Within HSE06, rutile NiF2 (space group P42/mnm) is found to have a mean altermagnetic splitting in HSE06 of 0.044 eV.